Calculated properties

r2SCAN+rVV10 run on NiAs-type ZrTe finished: bulk modulus K = 103 GPa
r2SCAN+rVV10 run on ScLiCs2Cl6 (space group Fm-3m, cubic) finished: bulk modulus K = 28 GPa
r2SCAN run on YGeO (space group P4/nmm) finished: bulk modulus K = 94 GPa
r2SCAN+rVV10 run on AgMg2GaS4 (space group I-42m) finished: bulk modulus K = 65 GPa